r2SCAN meta-GGA run on Al4 Au4 Sr3 [#71] finished: average Bader volume of Sr = 18.2 Å³, average Bader volume of Au = 35.2 Å³, average Bader volume of Al = 12.4 Å³
r2SCAN+rVV10 run on As1 Ba2 H1 Pd1 [#11] finished: average Bader volume of Ba = 29.2 Å³, average Bader volume of Pd = 23.8 Å³, average Bader volume of As = 36.0 Å³, average Bader volume of H = 11.6 Å³
r2SCAN+rVV10 run on C24H16O4 [#5] finished: average Bader volume of C = 9.6 Å³, average Bader volume of H = 5.9 Å³, average Bader volume of O = 17.2 Å³
r2SCAN meta-GGA run on B4 Mo3 Ta3 [#38] finished: average Bader volume of Ta = 12.3 Å³, average Bader volume of Mo = 14.0 Å³, average Bader volume of B = 10.1 Å³
r2SCAN+U run on Ag2VO(P2O7) [P21/c] finished: average Bader volume of Ag = 19.8 Å³, average Bader volume of V = 7.3 Å³, average Bader volume of P = 2.8 Å³, average Bader volume of O = 13.8 Å³
r2SCAN+U run on Bi1 Cr1 Ge1 O6 [#102] finished: average Bader volume of Bi = 12.3 Å³, average Bader volume of Cr = 7.7 Å³, average Bader volume of Ge = 6.2 Å³, average Bader volume of O = 12.0 Å³
r2SCAN+rVV10 run on K2 Te3 [#62] finished: average Bader volume of K = 22.6 Å³, average Bader volume of Te = 46.2 Å³
r2SCAN+rVV10 run on Rb2SrBr4 [Pbam] finished: average Bader volume of Rb = 28.3 Å³, average Bader volume of Sr = 19.9 Å³, average Bader volume of Br = 44.5 Å³
r2SCAN meta-GGA run on Al5 Mn3 [#139] finished: average Bader volume of Mn = 15.9 Å³, average Bader volume of Al = 13.0 Å³
r2SCAN+rVV10 run on Bi1 Ho2 Rb3 S6 [#12] finished: average Bader volume of Rb = 27.1 Å³, average Bader volume of Ho = 15.5 Å³, average Bader volume of Bi = 22.1 Å³, average Bader volume of S = 31.9 Å³
r2SCAN meta-GGA run on Ge1 Mn2 Rh2 Si1 Ti2 [#115] finished: average Bader volume of Ti = 8.8 Å³, average Bader volume of Mn = 12.0 Å³, average Bader volume of Rh = 17.1 Å³, average Bader volume of Ge = 14.0 Å³, average Bader volume of Si = 12.7 Å³
r2SCAN meta-GGA run on fluorite-type SmH2 finished: average Bader volume of Sm = 19.7 Å³, average Bader volume of H = 9.5 Å³
r2SCAN meta-GGA run on Ag1 Ca2 Rh1 [#225] finished: average Bader volume of Ca = 13.7 Å³, average Bader volume of Rh = 32.3 Å³, average Bader volume of Ag = 28.1 Å³
r2SCAN+rVV10 run on Bi4 Pa1 Sc1 Sr2 [#10] finished: average Bader volume of Sr = 21.2 Å³, average Bader volume of Pa = 24.5 Å³, average Bader volume of Sc = 13.6 Å³, average Bader volume of Bi = 47.2 Å³
r2SCAN meta-GGA run on Ba2 C3 Fr2 O9 [#199] finished: average Bader volume of Fr = 38.4 Å³, average Bader volume of Ba = 24.9 Å³, average Bader volume of C = 3.1 Å³, average Bader volume of O = 16.7 Å³
r2SCAN meta-GGA run on SrY4Mg5 [P4/mmm] finished: average Bader volume of Sr = 24.6 Å³, average Bader volume of Y = 24.4 Å³, average Bader volume of Mg = 34.2 Å³
r2SCAN meta-GGA run on In1 Nb1 O4 [#30] finished: average Bader volume of In = 11.6 Å³, average Bader volume of Nb = 9.3 Å³, average Bader volume of O = 13.0 Å³
r2SCAN meta-GGA run on monoclinic RuP4 finished: average Bader volume of Ru = 15.4 Å³, average Bader volume of P = 15.5 Å³
r2SCAN meta-GGA run on In3 Pd12 Sc1 [#123] finished: average Bader volume of Sc = 9.8 Å³, average Bader volume of Pd = 16.7 Å³, average Bader volume of In = 14.6 Å³
r2SCAN meta-GGA run on Rh3PdGa2 [Pmc21] finished: average Bader volume of Rh = 15.6 Å³, average Bader volume of Pd = 15.2 Å³, average Bader volume of Ga = 10.8 Å³
r2SCAN meta-GGA run on DyTiGe [P4/nmm] finished: average Bader volume of Dy = 18.8 Å³, average Bader volume of Ti = 14.4 Å³, average Bader volume of Ge = 29.6 Å³
r2SCAN meta-GGA run on Pd1 Zr3 [#223] finished: average Bader volume of Zr = 18.2 Å³, average Bader volume of Pd = 27.2 Å³
r2SCAN meta-GGA run on Cl7 Cu7 P12 S9 [#186] finished: average Bader volume of Cu = 14.1 Å³, average Bader volume of P = 17.2 Å³, average Bader volume of S = 27.3 Å³, average Bader volume of Cl = 27.9 Å³
r2SCAN meta-GGA run on Ga2 Ir4 Mg1 Sc1 [#123] finished: average Bader volume of Sc = 8.7 Å³, average Bader volume of Mg = 4.6 Å³, average Bader volume of Ir = 20.3 Å³, average Bader volume of Ga = 10.8 Å³
r2SCAN+rVV10 run on La8Bi4AsTe3 [R-3m] finished: average Bader volume of La = 24.8 Å³, average Bader volume of Bi = 46.0 Å³, average Bader volume of As = 39.1 Å³, average Bader volume of Te = 43.4 Å³
r2SCAN meta-GGA run on C1 Co2 Mn8 [#47] finished: average Bader volume of Mn = 12.0 Å³, average Bader volume of Co = 13.8 Å³, average Bader volume of C = 10.8 Å³
r2SCAN meta-GGA run on BaSeO3 [P21/c] finished: average Bader volume of Ba = 24.5 Å³, average Bader volume of Se = 16.9 Å³, average Bader volume of O = 16.8 Å³
r2SCAN meta-GGA run on ZrFeB4 [Cmmm] finished: average Bader volume of Zr = 11.4 Å³, average Bader volume of Fe = 9.2 Å³, average Bader volume of B = 8.0 Å³
r2SCAN meta-GGA run on In4 Ir1 Mg1 [#51] finished: average Bader volume of Mg = 9.2 Å³, average Bader volume of Ir = 26.0 Å³, average Bader volume of In = 24.6 Å³
r2SCAN meta-GGA run on Na2PO2N [Cmc21] finished: average Bader volume of Na = 8.7 Å³, average Bader volume of P = 3.1 Å³, average Bader volume of O = 18.4 Å³, average Bader volume of N = 17.4 Å³
r2SCAN meta-GGA run on Ca3Ga3Al2 [Cmcm] finished: average Bader volume of Ca = 15.2 Å³, average Bader volume of Ga = 32.8 Å³, average Bader volume of Al = 18.7 Å³
r2SCAN meta-GGA run on Na4 Pa1 Pu3 S8 [#166] finished: average Bader volume of Na = 9.6 Å³, average Bader volume of Pa = 20.5 Å³, average Bader volume of Pu = 21.1 Å³, average Bader volume of S = 32.7 Å³